Simulation summary

PBE predicts that LiSbSe2 [I41/amd] (-1.5% biaxial strain in the (100) plane) has an average volume per atom of 23.5 Å3/atom.